Compound, Space group, Case, Functional, Energy of formation [eV/atom]
tetragonal V4Ru4Zn3Cu, I4mm, -, DFT-PBEsol, -0.2
AgCd2AlSe4, P1, P1 order with 50% unlike pairs, PET-OMat-S (machine-learned potential), -0.6